Computed values

Fe4Co4Ni5 [No. 87] / MEAM (force field) / C44: 97.62 GPa / polycrystalline Poisson's ratio ν (Hill average): 0.321 / longitudinal wave velocity of the polycrystalline aggregate: 5.895 km s⁻¹ / aggregate shear-wave velocity V_S: 3.025 km s⁻¹ / Debye temperature derived from elastic moduli: 449.3 K